DFT results

| formula | system | functional | remark | result |
|---|---|---|---|---|
| Nb_Ti defect at a depth of 0.6 Å in Si/Ti-terminated C54-TiSi$_2$(131) | indexed with a < b < c | r2SCAN+rVV10 on rescaled rev-vdW-DF2 geometries | the same calculation in rev-vdW-DF2 missed its lab check on pure metals | formation energy of substitutional Nb on the Ti site (referenced to the elemental solids) 0.05 eV; energy change on moving the impurity to this site from an equivalent site 4.6 Å below the surface 0.09 eV |
| Ga in place of one Ni atom in the top plane of the ferromagnetic Ni(100) surface | - | r2SCAN+rVV10 on rescaled rev-vdW-DF2 geometries | the same calculation in rev-vdW-DF2 missed its lab check on pure metals | substitution energy ΔE$_{sub}$ (Ga source: GaH$_3$ gas minus 3/2 H$_2$, Ni sink: bulk ferromagnetic Ni) -3.17 eV; energy change on moving the impurity to this site from an equivalent site 5.2 Å below the surface -0.63 eV |